- freestanding (100)-oriented ZrO₂ thin film 6 cation layers thick, cut from the ferroelectric orthorhombic Pca2_1 phase, polar axis c, 1×2 cell, bare, 1 Sn for Zr per 51 Å² cell, dopants in the outermost cation layer: r2SCAN on r2SCAN+rVV10 geometries (remark: the same calculation in r2SCAN+rVV10 missed its lab check; the doped film is only metastable; the doped film is only metastable with the dopants in the middle) segregation energy from the film's middle (negative if favorable) -0.280 eV per Sn